At the ensemble Monte Carlo (on r²SCAN's valleys corrected by HSE06) level, MgZnO2 (space group R-3m) (bands: hse06, direction: fastest, kelvin: 300, field: 300, length: 50) shows an electron drift velocity v<sub>d</sub> at E = 300 kV/cm of 1.87 10⁷ cm/s, a mean electron energy ⟨E⟩ (F = 300 kV/cm) of 0.104 eV, an average electron velocity over the first 50 nm at 300 kV/cm of 1.79 10⁷ cm/s and an electron mobility parallel to the electric field (Monte Carlo) of 240 cm²/(V s).